First-principles data

Within HSE06, neutral Se on the S site (SeS) in tetragonal Al<sub>2</sub>S<sub>2</sub>Se in I4<sub>1</sub>md (40 atoms per supercell) is found to have a mean outward shift of the defect site's first shell of neighbours of 0.031 Å and a largest shift of a host atom of 0.049 Å.
A neutral In vacancy (site 1 of 3) in In5GaP4Sb2 in C222 (24-atom cell, from the pure elements) was studied in MACE-MPA-0 (machine-learned potential), where its defect formation energy equals 1.5 eV.
Within HSE06, monoclinic La<sub>3</sub>Sc<sub>3</sub>As<sub>2</sub>S in Cm is found to have a density of states within about 0.4 eV of the Fermi level of 0.710 states/eV per atom.
Within PET-MAD-S 1.6 (machine-learned potential), a neutral Ge-on-Cu antisite (5-fold site) in Ca2Cu3ZnGe4 in P-4m2 (30-atom cell, from the pure elements) is found to have a defect formation energy of 0.8 eV.